DFT results

Within PET-MAD-S 1.6 (machine-learned potential), ordered Cd<sub>0.5</sub>Zn<sub>0.5</sub>S (P3m1) is found to have a formation energy from the elements of -0.89 eV/atom.
NaIrTe<sub>2</sub> (P-3m1) was studied in DFT-HSE06, where its formation energy from the elements equals -0.67 eV/atom.
Sr<sub>3</sub>Co<sub>2</sub>O<sub>6</sub> (I4/mmm) was studied in DFT-r2SCAN, where its formation energy from the elements equals -2.23 eV/atom.
CsLiSeO<sub>4</sub> (F-43m) was studied in DFT-r2SCAN, where its formation energy from the elements equals -1.59 eV/atom.
YRhAuAg (Pmmm) was studied in r²SCAN+SOC, where its formation energy from the elements equals -0.59 eV/atom.
TiNiGe (Pnma) was studied in DFT-PBEsol, where its formation energy from the elements equals -0.75 eV/atom.
Within RPA@r²SCAN, Tl<sub>2</sub>HSCl (P4mm) is found to have a formation energy from the elements of -0.62 eV/atom.
scheelite-type ZrGeO<sub>4</sub> was studied in DFT-PBEsol, where its formation energy from the elements equals -2.67 eV/atom.
Ag<sub>2</sub>CuIn (Pmmm) was studied in DFT (LDA) (remark: doubtful: it includes the strain energy of another functional's geometry), where its formation energy from the elements equals 0.01 eV/atom.
Cs<sub>2</sub>CaCl<sub>4</sub> (I4/mmm) was studied in PET-MAD-S 1.6 (machine-learned potential), where its formation energy from the elements equals -2.54 eV/atom.
K2SrSiO4 (I-42m) was studied in DFT (LDA) (remark: doubtful: it includes the strain energy of another functional's geometry), where its formation energy from the elements equals -2.62 eV/atom.
SrCu<sub>4</sub>Sb<sub>2</sub> (R-3m) was studied in DFT-HSE06, where its formation energy from the elements equals -0.38 eV/atom.
Within SevenNet-l3i5 (machine-learned potential), YAlSi<sub>2</sub> (P-3m1) is found to have a formation energy from the elements of -0.46 eV/atom.
Pd<sub>5</sub>Pb<sub>7</sub> (I4mm) was studied in SG4, where its formation energy from the elements equals -0.20 eV/atom.
Within DFT-r2SCAN, KGaO<sub>2</sub> (Pna2<sub>1</sub>) is found to have a formation energy from the elements of -2.04 eV/atom.
MnSc<sub>2</sub>S<sub>2</sub>Se<sub>2</sub> (P1) was studied in DFT-HSE06, where its formation energy from the elements equals -1.57 eV/atom.
B11 TiAu was studied in MS-PBEl, where its formation energy from the elements equals -0.54 eV/atom.
Within DFT (LDA), Ca<sub>2</sub>AuB (R3m) (remark: doubtful: it includes the strain energy of another functional's geometry) is found to have a formation energy from the elements of -0.16 eV/atom.
Ga<sub>5</sub>AlP<sub>6</sub> (C222) was studied in PET-OMat-S (machine-learned potential), where its formation energy from the elements equals -0.46 eV/atom.
Within DFT-PBEsol, VSiGe (P3<sub>2</sub>12) is found to have a formation energy from the elements of -0.40 eV/atom.
Li<sub>3</sub>CrMo<sub>2</sub>O<sub>6</sub> (C2/m) was studied in LAK (remark: not the ground state; doubtful: it includes the strain energy of another functional's geometry), where its formation energy from the elements equals -2.16 eV/atom.
BaZn (Cmcm) was studied in DFT-HSE06 (remark: doubtful: it includes the strain energy of another functional's geometry), where its formation energy from the elements equals -0.14 eV/atom.
WPt<sub>2</sub>Ni (I4/mmm) was studied in DFT (LDA) (remark: doubtful: it includes the strain energy of another functional's geometry), where its formation energy from the elements equals -0.26 eV/atom.
Within DFT-HSE06, TiTaSi<sub>4</sub> (F222) is found to have a formation energy from the elements of -0.56 eV/atom.